Computed values

compound	functional	remark	electron barrier height [eV]	hole barrier height [eV]	observed
Ag(111) contact to ZnO(11-20)	r²SCAN+rVV10 with HSE06 band edges	this method failed a lab check: a barrier's change between two metals on one substrate	0.434	2.09	Ag on ZnO: Schottky barrier for electrons 0.92 eV ((11-20) face, as-grown surface, C-V)
1L-MoTe2/HfSiS interface	r²SCAN+rVV10 with HSE06 band edges	this method failed a lab check: a barrier's change between two contacts, against spectra	1.00	0.375	-
Pnma TiSi(210) on P-62m SrP(10-10)	r²SCAN+rVV10 with HSE06 band edges	this method failed a lab check: a barrier's change between two metals on one substrate	0.214	0.922	-
Pt(100) contact to Sb2S3(100), lattice match 2	r²SCAN+rVV10 with HSE06 band edges	this method failed a lab check: a barrier's change between two metals on one substrate	1.30	0.486	Pt on Sb2S3: Schottky barrier for electrons 0.59 eV (n-type, chemically deposited polycrystalline film, measured at 1 MHz)
α-W(110) contact to t-ZrO2(100)	r²SCAN+rVV10 with HSE06 band edges	this method failed a lab check: a barrier's change between two metals on one substrate	1.31	4.38	-
P63/mmc Tl(0001) on R-3c In5Cl9(10-11)	r²SCAN+rVV10 with HSE06 band edges	this method failed a lab check: a barrier's change between two metals on one substrate	0.364	3.32	-
1L-arsenene/NiTe2 interface	r²SCAN+rVV10 with HSE06 band edges	this method failed a lab check: a barrier's change between two contacts, against spectra	0.882	1.22	-
MnAs(10-10) contact to Bi2Al4O9(010)	r²SCAN+rVV10 with HSE06 band edges	this method failed a lab check: a barrier's change between two metals on one substrate	1.51	2.35	-
1L-PtS2/ZrC(100) interface	r²SCAN+rVV10 with HSE06 band edges	this method failed a lab check: a barrier's change between two contacts, against spectra	0.625	2.03	-
Lu(10-11) contact to Rb2O(100), lattice match 4	r²SCAN+rVV10 with HSE06 band edges	this method failed a lab check: a barrier's change between two metals on one substrate	2.10	0.646	-
Sc in contact with Ge(100)	r²SCAN with HSE06 band edges	-	0.0422	0.610	-
1L-WS2/Sc(10-10) interface	r²SCAN+rVV10 with HSE06 band edges	this method failed a lab check: a barrier's change between two contacts, against spectra	0.699	1.37	-
Ag(100) contact to Ba4Sb2O(001)	r²SCAN+rVV10 with HSE06 band edges	this method failed a lab check: a barrier's change between two metals on one substrate	-0.00144	0.957	-
WN(0001) contact to CsPbF3(100)	r²SCAN+rVV10 with HSE06 band edges	this method failed a lab check: a barrier's change between two metals on one substrate	1.43	1.33	-
hexagonal La(0001) contact to CaZnF4(112)	r²SCAN+rVV10 with HSE06 band edges	this method failed a lab check: a barrier's change between two metals on one substrate	0.498	7.33	-
Al(111) contact to PbSb2O6(10-11)	r²SCAN+rVV10 with HSE06 band edges	this method failed a lab check: a barrier's change between two metals on one substrate	0.433	2.78	-